HSE06 + SOC predicts that free carriers (electrons) in ScAl<sub>2</sub>F<sub>9</sub> (No. 164) (remark: The electrons are so heavy that they may hop rather than move in bands, which the calculation assumes) has a thermoelectric power at 600 K and a carrier density of 1e+18 cm⁻³ of -902 μV/K, a thermoelectric power at 600 K and a carrier density of 1e+19 cm⁻³ of -704 μV/K, a thermoelectric power at 600 K and a carrier density of 1e+20 cm⁻³ of -506 μV/K and a thermoelectric power at 600 K and a carrier density of 1e+21 cm⁻³ of -306 μV/K.

r2SCAN + SOC predicts that electrons in LaPt2B (P6222) (remark: The undoped crystal's own electrons and holes change the coefficient by 10 μV/K or more up to 10²¹ per cm³ at 300 K, up to 10²¹ at 600 K and up to 10²¹ at 900 K, and the second set's often at heavier doping and lower temperature too. Those values hang on the overlap, and on giving electrons and holes the same relaxation time. r2SCAN can close a real gap. HSE06 gives these bands no gap) has a thermoelectric power at 600 K and a carrier density of 1e+18 cm⁻³ of -1 μV/K, a thermoelectric power at 600 K and a carrier density of 1e+19 cm⁻³ of -1 μV/K, a thermoelectric power at 600 K and a carrier density of 1e+20 cm⁻³ of -2 μV/K and a thermoelectric power at 600 K and a carrier density of 1e+21 cm⁻³ of -4 μV/K.